At the optB88-vdW level, the Nb-Mo compound NbMo5 (Cmmm) shows a volume of 16.3 Å³/atom.
At the HSE06 level, Na2TiTeO6 (R3) (-2.4% biaxial strain in the (0001) plane) shows a calculated smallest direct gap of 4.782 eV, an energy relative to the unstrained cell of 14.23 meV/atom and a mean in-plane stress, positive in tension of -7.799 GPa.
According to MACE-MPA-0 (machine-learned potential), the Ca-Au-In compound CaAu2In (I4/mmm) has a volume of 21.9 Å³/atom.
At the HSE06 level, V4Si3Ge (R3) shows a formation energy of -0.46 eV/atom.
At the HISS level, the zinc gallium tin nitride ZnGa2SnN4 (I-4) shows a calculated smallest direct gap of 2.915 eV and a hole mass (harmonic mean over directions) of 0.416 m_e.
According to r²SCAN, the V-Zn compound V5Zn (Cmmm) has a density of 6.654 g/cm³, a mean distance to the nearest neighbour of 2.497 Å, a lattice constant a of 4.321 Å, a lattice constant b of 12.13 Å, a lattice constant c of 3.048 Å and a mean distance from the Zn site to its 14 nearest neighbours of 2.781 Å.
According to HSE06, Na2CdSiS2Se2 (Fmm2) has a calculated band gap of 2.20 eV.
According to N12, the lead telluride PbTe2 (I4/mcm) (remark: without LO-TO splitting) has a highest zone-center phonon frequency of 173 cm-1.